Calculated properties

- FeCo3 in P4/mmm, (100) surface, ending in FeCo over 2 Co: DFT (r2SCAN) E$_{vac}$ − E$_F$ 4.18 eV